Computed values

Calculations on InMnF4 (P-43m) with PBEsol (remark: not the ground state) yield an energy of formation of -2.01 eV per atom.

With PW91, we obtain for monoclinic Ir2Ni2GeSi3 (Pm) an energy of formation of -0.49 eV per atom.

With PBEsol, we obtain for trigonal WSiC2 (P3m1) (P3m1-type order, 38% pairs of dissimilar atoms) an energy of formation of 0.26 eV per atom.

Calculations on C15 KBi2 with LDA yield an energy of formation of -0.36 eV per atom.

With r2SCAN, we obtain for tetragonal Nb2Ta3 (I4/mmm) an energy of formation of 0.00 eV per atom.

Calculations on In2AlSbAs2 (Imm2) with revTPSS yield an energy of formation of -0.18 eV per atom.

Calculations on trigonal PbCdSe2 (P3m1) with LDA (remark: doubtful: it includes the strain energy of another functional's geometry) yield an energy of formation of -0.40 eV per atom.

With PBEsol, we obtain for monoclinic Zr2WTiO8 (Pm) (remark: doubtful) an energy of formation of -2.94 eV per atom.

Calculations on cubic AlIn3P4 (P-43m) with PBEsol yield an energy of formation of -0.29 eV per atom.

Calculations on a 2D sheet of In6WSSe4 with SevenNet-0 (machine-learned potential) (remark: doubtful: it includes the strain energy of another functional's geometry) yield an energy of formation of -0.15 eV per atom.

Calculations on hexagonal ZrWSi (P-62m) with AM05 (remark: doubtful: it includes the strain energy of another functional's geometry) yield an energy of formation of -0.60 eV per atom.

Calculations on orthorhombic NbRuIrCo (Pmmm) with r2SCAN yield an energy of formation of -0.30 eV per atom.